Calculated properties

compound & system & functional & remark & reverse activation barrier from the adsorbed product [eV] \\
\hline
reaction cyclo[CCCHCHCH]* → CHCHCCCH* on Co/Si-terminated CoSi(100) precovered with 16.2 Si per nm² & 1.17 nm² cell & RPBE//rev-vdW-DF2 & the surface itself rearranges; the layer rearranges into a lower form than its reference; an adsorbed state may be short-lived; the barrier may be far too high, as the path may not begin at the reactant's lowest pose; the layer is metastable & 1.45 \\